Calculated properties

- Ni3Zn2Al (#123), neutral V_Ni defect (14-fold site), 24-atom cell: PBE density of states within about 0.4 eV of the Fermi level 0.464 states/eV per atom
- GeSSe (#164), neutral V_S defect, 54-atom cell: r2SCAN+D3(BJ) density of states within about 0.4 eV of the Fermi level 0.204 states/eV per atom
- Ti2InN MAX phase, C_N defect, 1 in 8: PBEsol density of states within about 0.4 eV of the Fermi level 0.496 states/eV per atom
- TaWS3Se (P3m1), P substituting for S (site 1 of 3), 16.7% P: vdW-DF-cx density of states within about 0.4 eV of the Fermi level 0.249 states/eV per atom
- ordered Hf0.25Ti0.75Si2 (#38), neutral V_Ti defect (site 2 of 2), 36-atom cell: r2SCAN+rVV10 density of states within about 0.4 eV of the Fermi level 0.248 states/eV per atom
- Ga2Al2N3As (Pm), C substituting for N (site 2 of 3), 16.7% C: PBE density of states within about 0.4 eV of the Fermi level 0.035 states/eV per atom
- WTiMo2Te8 (#6): vdW-DF2 density of states within about 0.4 eV of the Fermi level 0.448 states/eV per atom
- Ta4CN (#164), neutral N_C defect, 24-atom cell: PBEsol density of states within about 0.4 eV of the Fermi level 0.373 states/eV per atom